Formula	Space group	Method	D(E) averaged from about 0.4 eV below to about 0.4 eV above E_F [states/eV per atom]
RhIn5	Pmma	vdW-DF2	0.385
Ca4Pd3AuAl4Ge4	R3m	r2SCAN	0.387